Simulation summary

Al<sub>3</sub>B<sub>2</sub>P<sub>4</sub>As (010) surface in Cm, #8, 3.6 Å thick film by PET-MAD-S 1.6 (machine-learned potential) → specific surface energy 0.70 J/m²
Ru5Co in P-3m1, Ni substituting for Co, 16.7% Ni by PBEsol → a-axis lattice constant 2.673 Å, lattice constant c 25.01 Å, average distance from the dopant site to its 12 nearest neighbors 2.608 Å, ΔV/V (per-atom volumes) 0.051 %
AuZn<sub>5</sub> (010) surface in P2<sub>1</sub>/m, #11, 4.0 Å thick film by r2SCAN → specific surface energy 1.09 J/m²
WO3 in P4/nmm by PBEsol (remark: doubtful) → m<sub>e</sub>* 0.24 m0; vs experimental value: WO3 (P21/c): electron mass = 0.9 m_e (298 K, approximate value)
Ba<sub>3</sub>Ga<sub>2</sub>Si<sub>4</sub> (001) surface in C2/m, #12, 8.8 Å thick film by LDA → mean density of states in a window of roughly ±0.2 eV centred on E<sub>F</sub> 0.299 states/eV per atom
MnGaB (100) surface in Cmmm, #65, 8.4 Å thick film by HISS → mean density of states in a window of roughly ±0.2 eV centred on E<sub>F</sub> 0.326 states/eV per atom, near-E<sub>F</sub> spin polarization -16.97 %, largest on-site spin moment 3.532 μB
Cu<sub>2</sub>MoBr<sub>6</sub> in R-3, #148, sheet, 2L by HSE03 → largest on-site spin moment 1.787 μB
Ga<sub>2</sub>Te<sub>3</sub>Se<sub>2</sub> in C2/m, #12 by LDA (remark: doubtful: the cell and its end members may not have kept one structure) → ΔH<sub>mix</sub> relative to Ga<sub>2</sub>Se<sub>5</sub> (C2/m) and Ga<sub>2</sub>Te<sub>5</sub> (C2/m) 6.371 meV per atom